rhombohedral SrNi$_{3}$(CO$_{3}$)$_{4}$ (R32), T = 600 K by r²SCAN+U => lattice thermal conductivity within one 100 nm grain (a) 1.5 W/(m K), lattice thermal conductivity within one 100 nm grain (b) 1.5 W/(m K), lattice thermal conductivity within one 100 nm grain (c) 1.4 W/(m K)
orthorhombic K$_{5}$AuO$_{2}$I$_{2}$ (Pbam), T = 300 K by r²SCAN+rVV10 => lattice thermal conductivity within one 100 nm grain (a) 0.83 W/(m K), lattice thermal conductivity within one 100 nm grain (b) 0.88 W/(m K), lattice thermal conductivity within one 100 nm grain (c) 0.92 W/(m K)
orthorhombic TiOF$_{2}$ (C222$_{1}$), T = 600 K by r²SCAN+rVV10 => cubic forces at classical thermal displacements percent of harmonic 22, four phonon percent of heat carrying phonons scattering 16, tunnelling percent of conductivity 32
tetragonal ordered Mg$_{0.5}$Zn$_{0.5}$Te (I$\bar{4}$2d) by r²SCAN and r²SCAN+rVV10 (remark: signs depend on the cell's orientation) => ions' part of the Pockels coefficient (r41) -0.03 pm/V, ions' part of the Pockels coefficient (r63) 0.05 pm/V
AgAlGeSe4 (I-4) by r²SCAN (remark: signs depend on the cell's orientation) => second-harmonic coefficient (d14) 40.9 pm/V, second-harmonic coefficient (d31) -1.38 pm/V
monoclinic ZnGe(PO$_{4}$)$_{2}$ (C2/m) by r²SCAN => rms displacement at 298 K (P, a) 0.060 Å, rms displacement at 298 K (P, b) 0.057 Å, rms displacement at 298 K (P, c) 0.066 Å, rms displacement at 298 K (O, a) 0.078 Å, rms displacement at 298 K (O, b) 0.078 Å, rms displacement at 298 K (O, c) 0.080 Å
monoclinic Li$_{2}$Nb$_{4}$O$_{11}$ (C2/m), hole-type charge carriers by HSE06 + spin-orbit coupling (remark: The holes are so heavy that they may hop rather than move in bands, which the calculation assumes) => Seebeck coefficient at 900 K (doping 1e+18 per cm³) 830 μV/K, Seebeck coefficient at 900 K (doping 1e+19 per cm³) 632 μV/K, Seebeck coefficient at 900 K (doping 1e+20 per cm³) 434 μV/K, Seebeck coefficient at 900 K (doping 1e+21 per cm³) 234 μV/K
tetragonal K$_{2}$CaZr(C$_{2}$O$_{4}$)$_{4}$·8H$_{2}$O (I$\bar{4}$) by r²SCAN (remark: signs depend on the cell's orientation) => second-harmonic coefficient (d31) 0.46 pm/V, second-harmonic coefficient (d14) 0.07 pm/V
tetragonal MgZrPd$_{2}$Bi$_{2}$ (I$\bar{4}$2d) by r²SCAN => rms displacement at 298 K (Bi, c) 0.081 Å, rms displacement at 298 K (Bi, perpendicular to c) 0.081 Å
orthorhombic CaNbO$_{3}$ (Pnma) by r²SCAN => mean phonon frequency 323 cm-1, Debye temperature of the mean phonon frequency 619 K, widest phonon gap 42 cm-1, zero point energy 60.0 meV/atom, isochoric specific heat at 298 K 0.553 J/(g K)
monoclinic FeGa$_{2}$(PO$_{4}$)$_{3}$ (C2) by r²SCAN+U => mean on site force constant (Fe) 365 N/m, mean on site force constant (Ga) 393 N/m, mean on site force constant (P) 1019 N/m, mean on site force constant (O) 376 N/m
copper metaborate (I-42d, #122) by r²SCAN => rms displacement along one axis at 0 K (Cu) 0.038 Å, rms displacement along one axis at 0 K (B) 0.048 Å, rms displacement along one axis at 0 K (O) 0.048 Å
triclinic InSe$_{3}$ (P1), T = 600 K by r²SCAN+rVV10 => frequency below which heat is carried in 100 nm grains (50%) 30 cm-1, frequency below which heat is carried in 100 nm grains (90%) 70 cm-1
V2O5 (Pnma) by r²SCAN+rVV10 => mean phonon frequency (V) 367 cm-1, mean phonon frequency (O) 451 cm-1
triclinic MnGa$_{2}$Te$_{3}$S (P1), T = 600 K by r²SCAN+rVV10 => median free path (heat carriers) 43 nm, median speed (heat carriers) 1.9 km/s, median lifetime (heat carriers) 20 ps
hexagonal Y$_{3}$MnGaS$_{7}$ (P6$_{3}$) by r²SCAN and HSE06 => highest polar longitudinal frequency 404 cm-1
cubic CaF$_{2}$ (Fm$\bar{3}$m) by r²SCAN => highest polar longitudinal frequency 475 cm-1; vs lab value: zone-centre LO phonon 482 cm⁻¹ (fluorite, F1u mode, infrared)
monoclinic Sr$_{2}$Ag$_{2}$ZrS$_{5}$ (C2/m) by r²SCAN + spin-orbit coupling (remark: The undoped crystal's own electrons and holes change the coefficient by 10 μV/K or more up to 10¹⁸ per cm³ at 600 K and up to 10¹⁹ at 900 K, and the second set's often at heavier doping and lower temperature too. Those values, of which some even have their sign reversed, hang on the gap, and on giving electrons and holes the same relaxation time. r2SCAN usually makes a gap too narrow. HSE06 gives these bands a gap of 1.16 eV) => undoped Seebeck coefficient (best conducting, 300 K) -234 μV/K, undoped Seebeck coefficient (best conducting, 600 K) -212 μV/K, undoped Seebeck coefficient (best conducting, 900 K) -217 μV/K, undoped Seebeck coefficient (second, 300 K) 306 μV/K, undoped Seebeck coefficient (second, 600 K) 246 μV/K, undoped Seebeck coefficient (second, 900 K) 182 μV/K
AgBi2O3F (P21/m) by r²SCAN+rVV10 and r²SCAN => mean longitudinal polar phonon 40 meV
NiGa2Se4 (P-3m1), at 300 K by r²SCAN+rVV10 => cubic forces at classical thermal displacements percent of harmonic 18, four phonon percent of heat carrying phonons scattering 5, tunnelling percent of conductivity 1
CsCuS4 (P212121) by HSE => electronic permittivity 4.49, refractive index 2.12, birefringence 0.500, reflectance below the gap 0.129, electronic polarisability 19.6 Å³ per formula unit
2-MnP$_{4}$ by r²SCAN => vibrational free energy (50 K) 64 meV/atom, vibrational free energy (100 K) 63 meV/atom, vibrational free energy (200 K) 57 meV/atom, vibrational free energy (298 K) 43 meV/atom, vibrational free energy (600 K) -35 meV/atom, vibrational free energy (1000 K) -196 meV/atom
monoclinic La(SO$_{4}$)Cl (P2$_{1}$/c) by r²SCAN => highest polar longitudinal frequency 1273 cm-1
monoclinic Zn$_{2}$P$_{2}$S$_{7}$ (C2) by r²SCAN => highest phonon frequency 630 cm-1, highest longitudinal phonon frequency at gamma 628 cm-1, mean phonon frequency 262 cm-1, Debye temperature of the mean phonon frequency 502 K, widest phonon gap 54 cm-1, zero point energy 48.7 meV/atom
Gd3CuSiS7 (P63) by HSE => electronic permittivity 6.50, refractive index 2.55, birefringence 0.053, reflectance below the gap 0.191, electronic polarisability 38.1 Å³ per formula unit
cubic Ti$_{4}$P$_{3}$ (I$\bar{4}$3d) by r²SCAN => resistivity rise at 300 K 0.39 % per K, resistivity at 77 K 7.0 μΩ cm, resistivity of 8nm wire along best of three axes at 300 K 88 μΩ cm, current weighted mean free path at 300 K 2.6 nm, Drude lifetime at 300 K 7.5 fs, electronic thermal conductivity by Wiedemann Franz at 300 K 11 W/(m K)
triclinic AsTeS$_{2}$ (P1), conduction electrons by HSE06 + spin-orbit coupling => Seebeck coefficient at 900 K (doping 1e+18 per cm³) -630 μV/K, Seebeck coefficient at 900 K (doping 1e+19 per cm³) -432 μV/K, Seebeck coefficient at 900 K (doping 1e+20 per cm³) -236 μV/K, Seebeck coefficient at 900 K (doping 1e+21 per cm³) -70 μV/K
monoclinic SrGaNbO$_{5}$ (C2/c) by r²SCAN (remark: has imaginary modes) => electronic permittivity 4.17, refractive index 2.04, birefringence 0.092, reflectance below the gap 0.117, electronic polarisability 13.4 Å³ per formula unit, highest polar longitudinal frequency 801 cm-1
9R-BaSiO$_{3}$, hole-type charge carriers by r²SCAN + spin-orbit coupling => Seebeck coefficient at 300 K (doping 1e+18 per cm³) 584 μV/K, Seebeck coefficient at 300 K (doping 1e+19 per cm³) 387 μV/K, Seebeck coefficient at 300 K (doping 1e+20 per cm³) 199 μV/K, Seebeck coefficient at 300 K (doping 1e+21 per cm³) 65 μV/K
CuZnP2O7 (P-1) by r²SCAN (remark: without LO-TO splitting) => highest zone-center phonon frequency 1167 cm-1
HfRhBi (F-43m) by HSE06 + spin-orbit coupling => undoped Seebeck coefficient with scattering by density of states (600 K) -534 μV/K, undoped Seebeck coefficient with scattering by density of states (900 K) -332 μV/K
rhombohedral Ba$_{7}$Sn(BO$_{3}$)$_{6}$ (R$\bar{3}$) by r²SCAN => rms displacement at 298 K (O, c) 0.101 Å, rms displacement at 298 K (O, perpendicular to c) 0.110 Å